DFT results

- Ba2In3Mg (Cm): r²SCAN+SOC enthalpy of formation -0.55 eV/atom
- Ru6TaW (P4/mmm): BEEF-vdW enthalpy of formation -0.11 eV/atom
- Ca2AgGa (Fm-3m): r2SCAN meta-GGA enthalpy of formation -0.37 eV/atom
- Ba2SrZn2 (P-3m1): DFT-LDA enthalpy of formation 0.12 eV/atom
- GeSc2Te (R3m): revTPSS enthalpy of formation -1.05 eV/atom
- AlF6Fr2Na (Fm-3m): GGA-PBEsol enthalpy of formation -3.13 eV/atom
- ScRhNiHg (F-43m): GGA-PBEsol enthalpy of formation -0.43 eV/atom
- ordered Hg0.6Zn0.4Te (I-4m2): BEEF-vdW enthalpy of formation -0.20 eV/atom
- ordered YSb0.2P0.8 (Immm): HSE06 hybrid DFT enthalpy of formation -1.73 eV/atom
- KSnGaF6 (P312): HSE06 hybrid DFT (remark: doubtful: it includes the strain energy of another functional's geometry) enthalpy of formation -2.59 eV/atom
- AgRhTi (C2/c): HSE06 hybrid DFT enthalpy of formation -0.42 eV/atom
- AsGa5N3P (Imm2): rev-vdW-DF2 (remark: doubtful: it includes the strain energy of another functional's geometry) enthalpy of formation -0.28 eV/atom
- Cu2NbS4Tl (Ama2): r2SCAN meta-GGA enthalpy of formation -0.77 eV/atom
- CaMgRa2Se4 (P2/m): r²SCAN+D3(BJ) enthalpy of formation -1.97 eV/atom
- ordered IrSn0.5Ge0.5Te4 (P-1): GGA-PBEsol enthalpy of formation -0.20 eV/atom
- CdPb3S4 (Pm-3m): GGA-PBEsol enthalpy of formation -0.51 eV/atom